Calculated properties

Crystal	System	Method	Remark	Result
low-cristobalite SiO2(101) carrying 4.9 single silanol (≡Si–OH) sites per nm²	etch step (*O)Si(CH3)3 + HF(g) → *OH + SiF(CH3)3(g) (HF breaking the last Si-O back bond), 1.63 nm² surface cell	r2SCAN+rVV10	-	ZPE(TS) − ZPE(adsorbed reactant) -0.01 eV; ZPE correction to ETS (referenced to the separated reactants) 0.09 eV; ZPE(adsorbed reactant state) − ZPE(separated reactants) 0.1 eV; change in zero-point energy from isolated reactants to isolated products 0.05 eV
otherwise H-terminated Si(001)-(2×1)	reaction Ga(C2H5)2* → GaH(C2H5)* + C2H4(g) (β-hydride elimination; the group's β H atom goes to the Ga atom that bore the alkyl) at the two atoms of one dimer (Si-Ga(C2H5)2 and Si-H), 2.36 nm² supercell	r2SCAN+rVV10	the saddle covers only part of the step	zero-point correction to the activation barrier (from the start of the path) -0.13 eV